First-principles data

BiScRuO6 (P-31c)
functional: DFT (r2SCAN)
magnetic moment: 0.24 μ_B/atom

TlCdCo2Cl8 (P-1)
functional: r2SCAN+U+rVV10
magnetic moment: 0.00 μ_B/atom

Ni7CuZn4 (P-1)
functional: DFT (r2SCAN)
magnetic moment: 0.12 μ_B/atom

Li2AgNp3S8 (R3m)
functional: DFT (r2SCAN)
magnetic moment: 0.57 μ_B/atom

Tl2NpCl6 (P2_1/c)
functional: r2SCAN+U
magnetic moment: 0.33 μ_B/atom

Ca6Cu2Zn (Immm)
functional: DFT (r2SCAN)
magnetic moment: 0.06 μ_B/atom

RuNb3(PO4)6 (R3)
functional: DFT (r2SCAN)
magnetic moment: 0.03 μ_B/atom

Pb2MnSnCl8 (P2/m)
functional: r2SCAN+U+rVV10
magnetic moment: 0.00 μ_B/atom

MnNi2Ir (I-4m2)
functional: DFT (r2SCAN)
magnetic moment: 0.00 μ_B/atom

Pb2MnI6 (P-31m)
functional: r2SCAN+U+rVV10
magnetic moment: 0.00 μ_B/atom

ZrMn3 (P1)
functional: DFT (r2SCAN)
magnetic moment: 0.00 μ_B/atom

Y3ScIn2 (Cmmm)
functional: DFT (r2SCAN)
magnetic moment: 0.00 μ_B/atom

C12H24N2O6S2V (P1)
functional: r2SCAN+rVV10
magnetic moment: 0.02 μ_B/atom

Rb2CuCl4·2H2O (P4_2/mnm)
functional: DFT (r2SCAN)
magnetic moment: 0.08 μ_B/atom

Sc5Co2Au (I4/mcm)
functional: DFT (r2SCAN)
magnetic moment: 0.00 μ_B/atom

Ta3Ru4Al (P4/mmm)
functional: DFT (r2SCAN)
magnetic moment: 0.00 μ_B/atom